At the rev-vdW-DF2 level, the reaction Ru(CH2CHCHCH2)(PhEt)* → Ru(CH2CHCHCH)(PhEt)* + H* on Ru(0001) precovered with 0.6 PhEt per nm² (1.59 nm² cell, PhEt: ethylbenzene) shows a magnitude of the imaginary frequency at the transition state in the rigid-slab approximation of 748 cm^-1 and a ZPE(TS) − ZPE(reactant state) of -0.14 eV.